NbVGeC (space group P-3m1)
functional: r²SCAN
resistivity times mean free path along worst axis: 17.2 ×10⁻¹⁶ Ω m²